Computed values

| Crystal | Space group | System | Method | Remark | Result |
|---|---|---|---|---|---|
| W3SiGe5(010) surface | Fmm2, No. 42 | 21.2 Å thick film | DFT (PBE) | - | density of states within about 0.2 eV of the Fermi level 0.495 states/eV per atom |
| MnP-type palladium monosilicide(100) surface | - | 11.1 Å thick film | DFT (PBE) | - | density of states within about 0.2 eV of the Fermi level 0.414 states/eV per atom |
| Pt2GeSi | Pmma | (100) surface, 9.9 Å film | WC | - | density of states within about 0.2 eV of the Fermi level 0.182 states/eV per atom |
| intermetallic HfWCo(110) surface | Fmmm, No. 69 | 8.5 Å thick film | BLYP | - | density of states within about 0.2 eV of the Fermi level 1.036 states/eV per atom |
| intermetallic Cu3Sn | - | thin film exposing the (0001) face, ~9 Å thick | PW91 | - | density of states within about 0.2 eV of the Fermi level 0.282 states/eV per atom |
| HfZr2Ti2N5 | I4/mmm | (110) surface, 4.5 Å film | DFT (PBE) | - | density of states within about 0.2 eV of the Fermi level 0.556 states/eV per atom |
| intermetallic Ti2PtAu(110) surface | P4/mmm, No. 123 | 8.0 Å thick film | DFT (PBE) | - | density of states within about 0.2 eV of the Fermi level 1.135 states/eV per atom |
| Ba2CuO3 (barium copper oxide) | Immm, No. 71 | (001)-oriented surface, 12.9 Å thick film | DFT (PBE) | doubtful | density of states within about 0.2 eV of the Fermi level 0.121 states/eV per atom |
| AlB2-type scandium diboride(11-20) surface | P6/mmm, No. 191 | 7.8 Å thick film | DFT (PBEsol) | doubtful | density of states within about 0.2 eV of the Fermi level 0.355 states/eV per atom |
| rutile vanadium dioxide(001) surface | P42/mnm, No. 136 | 5.7 Å thick film | DFT (PBE) | - | density of states within about 0.2 eV of the Fermi level 0.502 states/eV per atom; spin polarisation near the Fermi level 99.22 %; largest spin moment on one atom 0.836 μB |
| TiReSi (titanium rhenium silicide) | P-62m, No. 189 | (10-10)-oriented surface, 13.7 Å thick film | DFT (PBEsol) | - | density of states within about 0.2 eV of the Fermi level 0.572 states/eV per atom |
| CaSi2 (calcium disilicide) | - | thin film exposing the (11-20) face, roughly 12 Å in thickness, outermost Ca sites occupied by La | DFT (PBEsol) | - | density of states within about 0.2 eV of the Fermi level 0.293 states/eV per atom |
| A7 antimony(0001) surface | - | 11.1 Å thick film | DFT (PBE) | doubtful | density of states within about 0.2 eV of the Fermi level 0.063 states/eV per atom |
| VSi2 | Fddd | (001) surface, 12.5 Å film | DFT-LDA | - | density of states within about 0.2 eV of the Fermi level 0.729 states/eV per atom |
| hcp Re | P63/mmc | (11-20) surface, 6.9 Å film | r2SCAN meta-GGA | - | density of states within about 0.2 eV of the Fermi level 0.952 states/eV per atom |
| CaCoNiAs2 (calcium cobalt nickel arsenide) | I-4m2, No. 119 | (100)-oriented surface, 8.0 Å thick film | DFT (PBEsol) | - | density of states within about 0.2 eV of the Fermi level 0.659 states/eV per atom; spin polarisation near the Fermi level -3.01 % |
| WSi2 | - | (001) film, about 12 Å thick | DFT (PBE) | - | density of states within about 0.2 eV of the Fermi level 0.531 states/eV per atom |
| HfTiN (hafnium titanium nitride) | Pmn21, No. 31 | (100)-oriented surface, 9.4 Å thick film | DFT (PBE) | - | density of states within about 0.2 eV of the Fermi level 0.794 states/eV per atom |
| PtNiSi2 (platinum nickel silicide) | Pmc21, No. 26 | (010)-oriented surface, 5.7 Å thick film | DFT (PBE) | - | density of states within about 0.2 eV of the Fermi level 0.587 states/eV per atom |
| MnBiInTe4 | R3m | sheet, 1 layer | DFT-LDA | - | density of states within about 0.2 eV of the Fermi level 0.260 states/eV per atom; spin polarisation near the Fermi level 31.87 %; largest spin moment on one atom 4.534 μB |
| rutile-type rhodium dioxide(100) surface | - | 11.2 Å thick film | DFT-LDA | - | density of states within about 0.2 eV of the Fermi level 0.833 states/eV per atom |
| NaMnP (sodium manganese phosphide) | P4/nmm, No. 129 | (100)-oriented surface, 9.4 Å thick film | DFT (PBE) | - | density of states within about 0.2 eV of the Fermi level 0.534 states/eV per atom; spin polarisation near the Fermi level -31.53 %; largest spin moment on one atom 2.846 μB |
| PdNiGe2 (palladium nickel germanide) | Pmn21, No. 31 | (100)-oriented surface, 5.4 Å thick film | DFT (PBE) | - | density of states within about 0.2 eV of the Fermi level 0.456 states/eV per atom |
| intermetallic Ag2NiSn | P4/nmm, No. 129 | - | DFT (PBE) | - | density of states within about 0.2 eV of the Fermi level 0.458 states/eV per atom |
| CuO | - | (101) film, about 8 Å thick, with Se for the outermost O | DFT (PBE) | - | density of states within about 0.2 eV of the Fermi level 0.429 states/eV per atom; spin polarisation near the Fermi level 3.67 %; largest spin moment on one atom 0.349 μB |
| Zr2NbC2N | P-3m1 | - | DFT (PBEsol) | - | density of states within about 0.2 eV of the Fermi level 0.267 states/eV per atom; shear modulus (Hill average) 187.5 GPa; Young's modulus (Hill average) 457.0 GPa; elastic constant C11 507.7 GPa; elastic constant C12 128.9 GPa; elastic constant C13 170.4 GPa |
| Ti2HfCN2(010) surface | Imm2, No. 44 | 4.3 Å thick film | DFT (PBE) | - | density of states within about 0.2 eV of the Fermi level 0.438 states/eV per atom |
| AlBSb2 | R3m, No. 160 | - | r²SCAN+rVV10 | - | density of states within about 0.2 eV of the Fermi level 0.022 states/eV per atom |
| intermetallic AuAg(010) surface | Pmmn, No. 59 | 10.1 Å thick film | DFT (PBEsol) | - | density of states within about 0.2 eV of the Fermi level 0.275 states/eV per atom |
| intermetallic CuAl3(010) surface | R-3m, No. 166 | 7.0 Å thick film | r2SCAN meta-GGA | doubtful | density of states within about 0.2 eV of the Fermi level 0.327 states/eV per atom |
| NiSb2 | Pnnm | (010) surface, 9.6 Å film | r2SCAN meta-GGA | - | density of states within about 0.2 eV of the Fermi level 0.519 states/eV per atom |
| PtNiGe2 (platinum nickel germanide) | Pmc21, No. 26 | (010)-oriented surface, 12.1 Å thick film | DFT (PBEsol) | - | density of states within about 0.2 eV of the Fermi level 0.564 states/eV per atom |